Calculated properties

| crystal | space group | system | method | remark | formation energy [eV] |
|---|---|---|---|---|---|
| Zn2Ir3La | P6/mmm | neutral B interstitial defect, 36-atom cell, from the pure elements | vdW-DF-C09 | doubtful: it includes the strain energy of another functional's geometry | -0.29 |
| ZnPd14Sc | P4/mmm | neutral Pd vacancy (site 5 of 5), 32-atom cell, from the pure elements | PET-OMat-S (machine-learned potential) | - | 1.25 |
| AlMg3B8 | P6/mmm | neutral Al vacancy, 48-atom cell, from the pure elements | PET-MAD-S 1.6 (machine-learned potential) | - | 1.89 |
| Ni3RhLa2Si4 | P-4m2 | neutral La self-interstitial, 30-atom cell, from the pure elements | r2SCAN+rVV10 | - | 4.99 |
| BiSb5Te9 | P3m1 | neutral Bi antisite on the Sb site (site 1 of 5), 45-atom cell, from the pure elements | SCAN | doubtful: it includes the strain energy of another functional's geometry | -0.11 |
| MgMo4Ir5 | P4/mmm | neutral Mg vacancy, 40-atom cell, from the pure elements | r²SCAN | - | 2.72 |
| ZrPd5As | P4/mmm | neutral As vacancy, 28-atom cell, from the pure elements | TM | doubtful: it includes the strain energy of another functional's geometry | 1.73 |
| Ba6Pt2PdAu | R3 | neutral Pd interstitial, 30-atom cell, from the pure elements | mBEEF | doubtful: it includes the strain energy of another functional's geometry | -0.83 |
| Ga4CuPd3Y2 | P-4m2 | neutral Y antisite on the Pd site (4-fold site), 30-atom cell, from the pure elements | PET-MAD-S 1.6 (machine-learned potential) | doubtful: it relaxed to a cell whose proportions differ from the given one's by over 8% | 2.07 |
| Pt4LaCa | F-43m | neutral Ca vacancy, 24-atom cell, from the pure elements | r²SCAN | - | 1.64 |
| Pd2RbF5 | Imma | neutral Pd vacancy (4-fold site), 32-atom cell, from the pure elements | PBEsol | - | -0.40 |
| VMo2WSe8 | P3m1 | neutral Se self-interstitial, 36-atom cell, from the pure elements | rVV10 | doubtful: the cell, or its vacuum, may be too small for this result | 1.92 |